[r²SCAN] Al2Ir2OsGe5(112) slab in I4/mmm: E_vac − EF = 4.56 eV
[r²SCAN] Bi3Te4 in R-3m: spin polarization P of the electric current (P < 0 for minority spin) = 0.00 %, smallest principal plasma frequency = 3.07 eV, largest plasma energy ħω_p along any direction = 4.73 eV, ρλ = 21.1 10⁻¹⁶ Ω m², ρλ along the best axis = 17.8 10⁻¹⁶ Ω m², worst-axis ρλ product = 33.9 10⁻¹⁶ Ω m²
[r²SCAN+rVV10] Sn2GeTe3 in Cmc2_1: E_form = -0.17 eV per atom
[r²SCAN] GaNi11Ge6O24 in P-3m1: bulk modulus B0 = 206 GPa
[r²SCAN] SnIr in P-62m: bulk modulus B0 = 173 GPa
[r²SCAN+U] Nd2Mn2O7 in Fd-3m (remark: 4f moments left out): largest atomic magnetic moment = 2.78 Bohr magnetons, saturation magnetisation μ_0M_s = 0.53 T, energy of the lowest non-ferromagnetic order relative to the ferromagnetic state = 6 meV per magnetic atom
[r²SCAN] Al3MnN4 in P-43m: atomic volume = 10.8 Å³ per atom
[r²SCAN] Mo3V2 in R-3m: atomic volume = 14.6 Å³ per atom
[r²SCAN+rVV10] AlYH6 in R-3m: bulk modulus B0 = 79 GPa
[r²SCAN+rVV10] (NO)F·3HF in Cc: magnetization M = 0.00 μ_B/atom
[r²SCAN+rVV10] MgBa3Te2S3 in P6_3/m: magnetization M = 0.00 μ_B/atom
[r²SCANh] ScBiS3 in Pnma: atomic volume = 22.5 Å³ per atom
[the Bethe-Salpeter equation (on r²SCAN's bands)] melilite-type Al2Ca2GeO7, gap: G0W0: BSE-calculated electron–hole binding energy of the lowest-lying spin-singlet exciton = 0.735 eV, energy of the first bright exciton relative to the lowest singlet exciton = 0.000 meV, E(first non-dark singlet) − E(S1) = 0.000 meV, total oscillator strength density of the lowest-lying bright exciton = 2.38 per nm³, lowest bright exciton oscillator strength for optimally polarised light = 3.6 per nm³, exciton singlet–triplet splitting = 147.6 meV
[Meep, on r²SCAN+U with the gap of HSE06] TaCuO3 in C2/m: wire-grid polarizer extinction ratio at 193 nm = 37.3 dB, WGP transmission T (λ = 193 nm) = 24 %
[r²SCAN+rVV10] Sb2As in P-3m1, (02-21) surface (remark: perhaps lowered by a distortion): specific surface energy = 0.44 J/m²
[Ziman's formula (on r²SCAN's electron-phonon coupling, with PBEsol's spin-orbit correction)] AlZn2Ta in P4/mmm, spin-orbit: if heavy: (1/ρ)(dρ/dT) of the phonon-limited resistivity at room temperature in r2SCAN with any SOC correction = 0.375 % per K
[Boltzmann equation in r²SCAN+rVV10] Mg3BeSe4 in I-42m, temperature: 300: mean phonon thermal conductivity κph at room temperature calculated using r2SCAN with van der Waals corrections = 17.9 W/m-K, lattice contribution to the thermal conductivity along the least conducting axis at room temperature, calculated by solving the BTE with the r²SCAN functional = 16.52 W/m-K, lattice thermal conductivity anisotropy ratio κ_max/κ_min at room temperature (BTE, r2SCAN) = 1.12, mean relative spectral width of the phonon modes at room temperature from Boltzmann transport theory at the r²SCAN level = 0.71 %, off-diagonal fraction κOD/κL at room temperature (BTE, r2SCAN) = 0.61 %
[ensemble Monte Carlo (on r²SCAN's valleys corrected by HSE06)] Li2Cd3GeTe3Se2S in Cm (remark: with couplings borrowed from higher states): electron drift velocity at 100 kV/cm = 0.16 10⁷ cm/s
[r²SCAN+rVV10] Ni2Ba in P2_1/m: orientationally averaged coefficient of linear thermal expansion αL at room temperature from fully quasiharmonic r²SCAN calculations = 10.6 ppm/°C, absolute ratio of negative- to positive-Grüneisen mode contributions to thermal expansion at room temperature, calculated with vdW-corrected r²SCAN = 7 %
[phonons alone in PBEsol, at 300 K] WTaNa2O6 in R-3: electron mean free path λ (300 K) = 18.1 nm
[GGA-PBEsol] Ag2LaCaO4(101) slab in P4/mmm (remark: perhaps lowered by a distortion): specific surface energy = 0.47 J/m²
[HSE] VCuLi2S4 in P-42m: magnetization M = 0.00 μ_B/atom
[HSEsol] Al3ZnAs3Se in Pmn2_1: ε_inf = 7.73, frequency of the lowest Γ-point optical mode = 60 cm-1, highest Γ-point phonon frequency including LO–TO splitting = 410 cm-1
[r²SCAN] Ir3La5 in P4/ncc: modulus of elasticity in shear = 14 GPa, Young's modulus (Y) = 39 GPa